Calculated properties

formula & space group & functional & result \\
\hline
La$_{2}$Ir$_{3}$CuGa$_{4}$ & P$\bar{4}$m2 & r2SCAN meta-GGA & La-5d N(E$_{F}$) per eV per La atom 0.80; La-4f N(E$_{F}$) per eV per La atom 0.11; Ir-5d N(E$_{F}$) per eV per Ir atom 0.62; Cu-3d N(E$_{F}$) per eV per Cu atom 0.17; Ga-4s N(E$_{F}$) per eV per Ga atom 0.067; Ga-4p N(E$_{F}$) per eV per Ga atom 0.53 \\
AgMn$_{4}$Se$_{8}$ & F$\bar{4}$3m & r2SCAN meta-GGA & Ag-4d N(E$_{F}$) per eV per Ag atom 0.10; Mn-3d N(E$_{F}$) per eV per Mn atom 0.32; Se-4p N(E$_{F}$) per eV per Se atom 0.44 \\
Mg$_{2}$PtAu$_{4}$ & I4/mmm & r2SCAN meta-GGA & Pt-5d N(E$_{F}$) per eV per Pt atom 0.16; Au-5d N(E$_{F}$) per eV per Au atom 0.068 \\
Y$_{4}$Ru$_{3}$Au & P4/mmm & r2SCAN meta-GGA & Y-4d N(E$_{F}$) per eV per Y atom 0.35; Ru-4d N(E$_{F}$) per eV per Ru atom 0.43; Au-5d N(E$_{F}$) per eV per Au atom 0.095 \\
BaOs$_{4}$Sb$_{12}$ & Im$\bar{3}$ & r2SCAN meta-GGA & Ba-5d N(E$_{F}$) per eV per Ba atom 0.18; Os-5d N(E$_{F}$) per eV per Os atom 1.33; Sb-5s N(E$_{F}$) per eV per Sb atom 0.016; Sb-5p N(E$_{F}$) per eV per Sb atom 0.54 \\
Ni2ZnP & Pnma & r2SCAN meta-GGA & Ni-3d N(E$_{F}$) per eV per Ni atom 0.30; Zn-3d N(E$_{F}$) per eV per Zn atom 0.007; P-3p N(E$_{F}$) per eV per P atom 0.21 \\
SrAlP & Pnma & r2SCAN meta-GGA & Sr-4d N(E$_{F}$) per eV per Sr atom 0.043; Al-3p N(E$_{F}$) per eV per Al atom 0.065; P-3p N(E$_{F}$) per eV per P atom 0.020 \\
MgIr2Cu & C2/m & r2SCAN meta-GGA & Ir-5d N(E$_{F}$) per eV per Ir atom 1.14; Cu-3d N(E$_{F}$) per eV per Cu atom 0.25 \\
Ag$_{3}$OsBr$_{9}$ & Cc & r2SCAN+rVV10 & Ag-4d N(E$_{F}$) per eV per Ag atom 0.37; Os-5d N(E$_{F}$) per eV per Os atom 0.56; Br-4p N(E$_{F}$) per eV per Br atom 0.35 \\
Au$_{5}$Zn & C2/m & r2SCAN meta-GGA & Au-5d N(E$_{F}$) per eV per Au atom 0.085; Zn-3d N(E$_{F}$) per eV per Zn atom 0.005 \\
Ho$_{3}$Ir$_{3}$Ga$_{8}$ & Immm & r2SCAN meta-GGA & Ho-5d N(E$_{F}$) per eV per Ho atom 0.54; Ir-5d N(E$_{F}$) per eV per Ir atom 0.49; Ga-4s N(E$_{F}$) per eV per Ga atom 0.029; Ga-4p N(E$_{F}$) per eV per Ga atom 0.29 \\
TiMoPt$_{2}$ & P4/mmm & r2SCAN meta-GGA & Ti-3d N(E$_{F}$) per eV per Ti atom 0.48; Mo-4d N(E$_{F}$) per eV per Mo atom 0.94; Pt-5d N(E$_{F}$) per eV per Pt atom 0.20 \\
YFe$_{4}$Ge$_{6}$ & I$\bar{4}$2m & r2SCAN meta-GGA & Y-4d N(E$_{F}$) per eV per Y atom 0.041; Fe-3d N(E$_{F}$) per eV per Fe atom 0.19; Ge-4s N(E$_{F}$) per eV per Ge atom 0.003; Ge-4p N(E$_{F}$) per eV per Ge atom 0.027 \\
Mg$_{4}$CuIn$_{3}$ & P4/mmm & r2SCAN meta-GGA & Cu-3d N(E$_{F}$) per eV per Cu atom 0.052; In-5s N(E$_{F}$) per eV per In atom 0.11; In-5p N(E$_{F}$) per eV per In atom 0.39 \\
TiCoPt$_{6}$ & P4/mmm & r2SCAN meta-GGA & Ti-3d N(E$_{F}$) per eV per Ti atom 0.39; Co-3d N(E$_{F}$) per eV per Co atom 0.48; Pt-5d N(E$_{F}$) per eV per Pt atom 0.73 \\
CaMnIrP$_{2}$ & I$\bar{4}$m2 & r2SCAN meta-GGA & Ca-3d N(E$_{F}$) per eV per Ca atom 0.14; Mn-3d N(E$_{F}$) per eV per Mn atom 0.39; Ir-5d N(E$_{F}$) per eV per Ir atom 0.47; P-3p N(E$_{F}$) per eV per P atom 0.16 \\
NbPdSn & P63/mmc & r2SCAN meta-GGA & Nb-4d N(E$_{F}$) per eV per Nb atom 1.86; Pd-4d N(E$_{F}$) per eV per Pd atom 0.33; Sn-5s N(E$_{F}$) per eV per Sn atom 0.018; Sn-5p N(E$_{F}$) per eV per Sn atom 0.19 \\
ScFeRh$_{2}$ & Fm$\bar{3}$m & r2SCAN meta-GGA & Sc-3d N(E$_{F}$) per eV per Sc atom 0.25; Fe-3d N(E$_{F}$) per eV per Fe atom 0.72; Rh-4d N(E$_{F}$) per eV per Rh atom 0.29 \\
BaRhBi$_{2}$ & Cmcm & r2SCAN+rVV10 & Ba-5d N(E$_{F}$) per eV per Ba atom 0.26; Rh-4d N(E$_{F}$) per eV per Rh atom 0.66; Bi-6s N(E$_{F}$) per eV per Bi atom 0.044; Bi-6p N(E$_{F}$) per eV per Bi atom 0.37 \\
ScTiGe$_{4}$ & Amm2 & r2SCAN meta-GGA & Sc-3d N(E$_{F}$) per eV per Sc atom 0.45; Ti-3d N(E$_{F}$) per eV per Ti atom 0.64; Ge-4s N(E$_{F}$) per eV per Ge atom 0.019; Ge-4p N(E$_{F}$) per eV per Ge atom 0.15 \\
Zr$_{3}$Mo & P4/mmm & r2SCAN meta-GGA & Zr-4d N(E$_{F}$) per eV per Zr atom 1.12; Mo-4d N(E$_{F}$) per eV per Mo atom 1.58 \\
Y$_{5}$Bi$_{3}$ & Pnma & r2SCAN+rVV10 & Y-4d N(E$_{F}$) per eV per Y atom 0.59; Bi-6s N(E$_{F}$) per eV per Bi atom 0.005; Bi-6p N(E$_{F}$) per eV per Bi atom 0.075 \\
ScGaSn$_{2}$ & P4/mmm & r2SCAN meta-GGA & Sc-3d N(E$_{F}$) per eV per Sc atom 0.60; Ga-4s N(E$_{F}$) per eV per Ga atom 0.082; Ga-4p N(E$_{F}$) per eV per Ga atom 0.21; Sn-5s N(E$_{F}$) per eV per Sn atom 0.081; Sn-5p N(E$_{F}$) per eV per Sn atom 0.29 \\
La$_{2}$Co$_{15}$Al$_{2}$ & R$\bar{3}$m & r2SCAN meta-GGA & La-5d N(E$_{F}$) per eV per La atom 0.37; La-4f N(E$_{F}$) per eV per La atom 0.078; Co-3d N(E$_{F}$) per eV per Co atom 0.63; Al-3p N(E$_{F}$) per eV per Al atom 0.26 \\